Simulation summary

Crystal  Space group  Case  Functional  Remark  Bulk modulus B_0 [GPa]
TaTiW2  Fm-3m, No. 225  -  DFT-PBEsol  -  234
Cu6InLa2  P-3m1, No. 164  -  PET-MAD-S 1.6 (machine-learned potential)  -  75
Fe2MnB2  P4/mbm  -  DFT-PBEsol  -  249
Au4CaP2  Cmmm, No. 65  -  PET-MAD-S 1.6 (machine-learned potential)  -  97
Al3O7Sb  R3m, No. 160  same cell size and shape as Al3PO7  MACE-MPA-0 (machine-learned potential)  -  169
FeMo3  Pm-3n, No. 223  -  DFT-HSE06  -  244
C6H4INO  P2_1, No. 4  -  rVV10  -  13
NiV4  Fmmm, No. 69  12 GPa  DFT-r2SCAN  -  247
As2Cs5Cu  R-3m, No. 166  -  MACE-MPA-0 (machine-learned potential)  -  14
CuGa2MnPt2Ti2  P-4m2, No. 115  -  DFT-PBEsol  -  194
CCo3Rh  Pm-3m, No. 221  -  DFT-PBEsol  -  209
Sr3Mg4Y  P4/mmm  -  DFT-r2SCAN  -  25
SSeTe2Zn4  P-4m2, No. 115  -  SevenNet-l3i5 (machine-learned potential)  -  53
BaOSnSr2  P4/mmm, No. 123  -  MACE-MPA-0+D3(BJ) (machine-learned potential)  -  47
BaIn3  Pm-3m, No. 221  -  DFT-r2SCAN  -  34
Cu2Ag  I4/mmm  on the lattice of Pd2Ag  DFT-PBEsol  -  61
MnReTa4TiW  Pmm2, No. 25  -  PET-OMat-S (machine-learned potential)  -  214
Cu2MnSe4Y  I-42m, No. 121  -  MACE-MPA-0 (machine-learned potential)  -  52
SrMnGa  P4/nmm  -  DFT-PBEsol  -  34
C10H10Cl2CdN6O2  P-1, No. 2  -  rVV10  -  22
CoAu2Ga2  P3m1  -  DFT-r2SCAN  doubtful  104
Pb4SSnTe4  R-3m, No. 166  -  PET-OMAD-S (machine-learned potential)  -  42
FeGe2HfMn  I-4m2, No. 119  -  PET-OMat-S (machine-learned potential)  -  142
Al3Ga5SSe7  P3m1, No. 156  -  PET-OMat-S+D3(BJ) (machine-learned potential)  -  31
LiIrSn2O6  R3  on the lattice of LiIrPb2O6  DFT-r2SCAN  -  81
AgCu2VSe4  P-42m  -  MACE-MPA-0 (machine-learned potential)  -  25
Pd2SbZr  P6_3/mmc, No. 194  -  PET-OMat-S (machine-learned potential)  -  136
Pd5Hg  P4/mmm  -  PET-OMAD-S (machine-learned potential)  -  174
GePb4S2Se3  R-3m, No. 166  -  DFT-r2SCAN  -  56
Ni2Ge2TeSe  P21  -  PET-OMat-S (machine-learned potential)  -  94
Co6CrY  P4/mmm, No. 123  -  PET-OMat-S (machine-learned potential)  -  121
Cr3Si-type Nb3Pt  -  -  DFT-PBEsol  -  225